Calculated properties

Task: estimate the r2SCAN+rVV10 result for wurtzite Al<sub>0.75</sub>Sc<sub>0.25</sub>N with Be on 2.08% of the cation sites and O on 2.08% of the anion sites (σ = 0, Al<sub>35</sub>Sc<sub>12</sub>BeN<sub>47</sub>O SQS (one configuration), homogeneous P reversal, wurtzite → h-BN-like → inverted wurtzite) (remark: this method missed its lab check; real films switch at far lower fields).
Answer: intrinsic coercive field from the maximum slope of the switching path, forward 17.3 MV/cm and intrinsic coercive field for backward switching, from the steepest slope of the energy path 16.8 MV/cm

Q: What does PBEsol give for polar orthorhombic (Pca21) ZrO2 with uncompensated vacancies on 3.12% of the O sites ((001) film at -2% biaxial strain, Zr32O62 cell, uniform polarization reversal with the polar and spacer layers swapping roles) (remark: the same calculation in r2SCAN+rVV10 missed its lab check; an electronic state is unsure; real films switch at far lower fields)?
A: The intrinsic coercive field from the maximum slope of the switching path, forward is 11.2 MV/cm and the intrinsic coercive field for backward switching, from the steepest slope of the energy path is 7.8 MV/cm.

Q: What does r2SCAN+rVV10 give for polar orthorhombic (Pca21) ZrO2 with N on 3.12% of the anion sites and compensating vacancies on 1.56% of the O sites ((111) film at 0% biaxial strain, Zr32O61N2 cell, uniform polarization reversal with oxygen crossing the cation planes, through Pbcm) (remark: this method missed its lab check; real films switch at far lower fields)?
A: The intrinsic coercive field from the maximum slope of the switching path, forward is 15.3 MV/cm and the intrinsic coercive field for backward switching, from the steepest slope of the energy path is 14.4 MV/cm.

Task: estimate the r2SCAN+rVV10 result for Pca2₁ ZrO<sub>2</sub> with 3.12% Sc on cation sites and 1.56% Cl on anion sites (zero stress, single Zr<sub>31</sub>ScO<sub>63</sub>Cl SQS, homogeneous polarization switching via Pbcm, O ions crossing the cation planes) (remark: this method missed its lab check; real films switch at far lower fields).
Answer: intrinsic coercive field from the maximum slope of the switching path, forward 12.4 MV/cm and intrinsic coercive field for backward switching, from the steepest slope of the energy path 12.4 MV/cm